Formula, Symmetry, System, Functional, Remark, Work function φ [eV]
Ti5Sn, -, "slab model of the (100) surface, t ≈ 8 Å, outermost Ti atoms replaced with Hf", hybrid DFT (HSE06), -, 4.18
(001)-oriented Fe2Pd5 surface, C2/c, 10.5 Å slab, DFT (r2SCAN), -, 4.54
(101)-oriented HfTi2Si2 surface, P4/mbm, 10.5 Å slab, r2SCAN+SOC, -, 3.71
(11-20)-oriented Ta4AuC2As surface, P-6m2, 6.5 Å slab, DFT (r2SCAN), -, 4.03
(10-10)-oriented YCu3Ga2 surface, P63/mmc, 3.5 Å slab, DFT (PBEsol), -, 4.08
(110)-oriented Mg8La surface, I4/mmm, 6.8 Å slab, optB88-vdW, -, 3.48
LuSn2, -, "(001) film, about 8 Å thick, with Y for the outermost Lu", vdW-DF-C09, -, 3.59
(010)-oriented Ti5Ge surface, Cmmm, 6.4 Å slab, LDA+SOC, -, 4.67
MnPd2In, Fm-3m, "(110) surface, 8.9 Å film", DFT (PBEsol), -, 4.58
(110)-oriented Y3Te2Se surface, I4/mmm, 8.9 Å slab, hybrid DFT (HSE06), -, 2.55
(10-10)-oriented Ti5Si surface, R32, 5.7 Å slab, hybrid DFT (HSE06), -, 3.27
LaCoNiAs2, -, "slab model of the (100) surface, ≈8-Å-thick layer", hybrid DFT (HSE06), doubtful, 4.10
SrLaZn2Si2, -, "slab model of the (11-20) surface, film thickness ~8 Å, plane indexed on the ordered lattice, Y replacing the outermost La atoms", DFT (PBEsol), -, 3.56
HfZrCuSi4, Cmcm, "(001) surface, 5.5 Å film", HISS, -, 4.41
(0001)-oriented Pd3In surface, P63/mmc, 20.4 Å slab, DFT-LDA, doubtful, 5.16
(001)-oriented RhAg8 surface, I4/mmm, 4.1 Å slab, hybrid DFT (HSE06), -, 4.47
(100)-oriented CaZn2AlSi surface, I-4m2, 4.0 Å slab, rev-vdW-DF2, doubtful, 4.48
Zr4GeC2As, -, "(11-20) film, about 8 Å thick, with Hf for the outermost Zr", DFT (r2SCAN), -, 3.74
(11-20)-oriented Ba2Pt2Al surface, R-3m, 4.4 Å slab, DFT (PBEsol), -, 2.19
NiGeP3, Cc, "(010) surface, 15.8 Å film", DFT (PBEsol), -, 4.52
(11-20)-oriented AgCu4Al3 surface, P3m1, 5.5 Å slab, BEEF-vdW, -, 4.39
Mn3Au4, I4/mmm, "(110) surface, 7.0 Å film", GAM, not the ground state, 4.40
(10-11)-oriented SrMg2Cu2Sn2 surface, R-3m, 11.5 Å slab, hybrid DFT (HSE06), -, 4.08
Ti2Ge, I4/mcm, "(101) surface, 11.7 Å film", DFT-LDA, -, 3.73
(0001)-oriented Fe6Ga surface, R-3m, 5.7 Å slab, DFT (PBEsol), -, 4.05
TiCo5Al4, P4/mmm, "(101) surface, 5.6 Å film", DFT (r2SCAN), doubtful, 4.09
(11-20)-oriented Ta2CN surface, P3m1, 8.1 Å slab, DFT-LDA, -, 4.25
(010)-oriented SrAg2GaSn surface, Imm2, 6.7 Å slab, DFT (PBEsol), -, 3.79
TiPd7Cu4, P-3m1, "(10-10) surface, 11.1 Å film", r2SCAN+SOC, doubtful: the cell's symmetry or starting geometry may have kept it from a lower structure, 4.75
(101)-oriented Ti2Te surface, I4/mmm, 13.0 Å slab, hybrid DFT (HSE06), -, 2.48
SrCa2Zn2, I4/mmm, "(100) surface, 7.4 Å film", hybrid DFT (HSE06), -, 2.66
(001)-oriented Hf2Sn surface, I4/mmm, 9.6 Å slab, mBEEF, -, 3.84